[DFT (r2SCAN)] Pd2Ni2SiGe3 (space group Pm), +3% strain along [100], no Poisson relaxation: density of states within about 0.2 eV of the Fermi level = 0.349 states/eV per atom, energy relative to the unstrained cell = 9.270 meV/atom, uniaxial stress, positive in tension = 6.280 GPa
[DFT (r2SCAN)] scandium yttrium aluminum nitride (Sc3Y2Al3N8) (space group Cm), lattice parameters set to Sc3In2Al3N8 values: mean electron effective mass = 0.50 m_e